DFT results

With DD-r2SCAN, we obtain for Si on C's site next to a vacancy of C in 4H-SiC in P63mc (on the quasi-cubic site of C and the quasi-cubic site of C, net spin 0 μB at charge +2 and 1 μB at charge +1) (remark: such values missed their lab check) a vertical transition energy for radiative electron capture, initial charge state +2 of 1.65 eV, a vertical excitation energy from the defect level to the CBM, initial charge state +1 of 2.74 eV, a classical (Franck-Condon) emission energy for radiative hole capture at charge +1 of 0.76 eV and an E_abs for hole photoemission to the valence band from q = +2 (vertical) of 1.85 eV.

With hybrid DFT (HSE06), we obtain for Sb_Hf in ordered Hf0.5Zr0.5O2 in Pc (total magnetization (μB): 0 for q = -3, 1 for q = -4, metastable minimum for q = -4) (remark: one charge is never the lowest (negative U); the same atoms are lower as another defect; the host also self-traps holes; such energies were too low in their lab check) a classical (Franck-Condon) emission energy for radiative hole capture at charge -4 of 4.03 eV.

With hybrid DFT (HSE06), we obtain for Ge_Ti in anatase titanium dioxide in I41/amd (spin-polarized, total moment 1 μB at charge state +1 and 0 μB at charge state 0) (remark: such energies were too low in their lab check) a vertical transition energy for radiative electron capture, initial charge state +1 of 1.56 eV.

Calculations on Ir_Ga in beta-gallium oxide in C2/m (Ga site, CN = 6 (O), d_avg = 2.00 Å, M = 1 μB (q = +1), 0 μB (q = 0)) with DFT (r2SCAN) (remark: such energies were too low in their lab check) yield a vertical transition energy for radiative electron capture, initial charge state +1 of 0.64 eV and a vertical excitation energy from the defect level to the CBM, initial charge state 0 of 2.09 eV.